Simulation summary

At the r2SCAN+rVV10 level, MoTeS [P63mc] shows a hole mass (in the ab plane) of 0.79 m_e and a hole mass (along c) of 1.8 m_e.
According to r2SCAN+rVV10, Ba2MnS3 [Pnma] has a hole mass (along c) of 2.9 m_e, a hole mass (along a) of 4.6 m_e and a hole mass (along b) of 20 m_e.
According to r2SCAN, C3Ca2MgO9 [P31c] has a hole mass (in the ab plane) of 4.9 m_e.
According to r2SCAN+rVV10, Cs2PrSe4Sm [P2/m] has a hole mass (along a) of 0.55 m_e, a hole mass (along b) of 0.56 m_e and a hole mass (normal to the ab plane) of 3.4 m_e.
According to r2SCAN, Ag2ScInS4 [I-4] has a hole mass (in the ab plane) of 3.7 m_e and a hole mass (along c) of 2.5 m_e.
According to r2SCAN+rVV10, C12H16CoN2O6 [C2/c] has a hole mass (along a) of 19 m_e.
At the r2SCAN level, CuIrO6Sr [C2] shows a hole mass (at 11° from a) of 5.9 m_e, a hole mass (at 11° from the normal to the ab plane) of 10 m_e and a hole mass (along b) of 19 m_e.
At the r2SCAN+rVV10 level, Cl5Tl3Zn [I4/mcm] shows a hole mass (in the ab plane) of 1.0 m_e and a hole mass (along c) of 14 m_e.
According to r2SCAN+U, O5VY2 [P2_12_12_1] has a hole mass (along b) of 4.6 m_e and a hole mass (along a) of 6.6 m_e.
According to r2SCAN+rVV10, LaS4Sr2Tl [P2/m] has a hole mass (at 19° from the normal to the ab plane) of 0.34 m_e, a hole mass (along b) of 0.52 m_e and a hole mass (at 19° from a) of 1.2 m_e.
At the r2SCAN+rVV10 level, Cs2PdBr2F4 [I4/mmm] shows a hole mass (in the ab plane) of 2.8 m_e and a hole mass (along c) of 1.2 m_e.
According to r2SCAN, AgAuP3 [C2/m] has a hole mass (at 5° from a) of 0.24 m_e, a hole mass (along b) of 0.37 m_e and a hole mass (at 5° from the normal to the ab plane) of 1.2 m_e.